According to r2SCAN+SOC, holes in the valence band of HfPt4Sb4Ti2 [I-42m] (remark: The undoped crystal's own electrons and holes change the coefficient by 10 μV/K or more up to 10¹⁹ per cm³ at 900 K, and the second set's often at heavier doping and lower temperature too. Those values hang on the gap, and on giving electrons and holes the same relaxation time. HSE06 gives these bands a gap of 1.36 eV) has a largest ratio of power factor to scattering time at 300 K of 15 ×10¹⁰ W/(m K² s), a largest ratio of power factor to scattering time at 600 K of 34 ×10¹⁰ W/(m K² s) and a largest ratio of power factor to scattering time at 900 K of 46 ×10¹⁰ W/(m K² s).